{"formula": "Ti3V3MoFe", "sg": "R-3, #148", "xc": "SOGGA", "density of states within about 0.4 eV of the Fermi energy [states/eV per atom]": 1.233}
{"formula": "Ti2Mo8AlNi", "sg": "P-1", "case": "at 6 GPa", "xc": "HISS", "density of states within about 0.4 eV of the Fermi energy [states/eV per atom]": 0.643}
{"formula": "Zr3Ni4Ge4", "sg": "Immm", "case": "+1.2% biaxial strain in the (001) plane", "xc": "PBEsol", "density of states within about 0.4 eV of the Fermi energy [states/eV per atom]": 0.441, "strain-induced change in total energy [meV atom⁻¹]": 4.155, "average of the two in-plane principal stresses (tension taken as positive) [GPa]": 3.937}
{"formula": "Ta2Sn2S7Se", "sg": "P3m1, #156", "case": "at 1 GPa", "xc": "HSE06+D3(BJ)", "density of states within about 0.4 eV of the Fermi energy [states/eV per atom]": 0.231}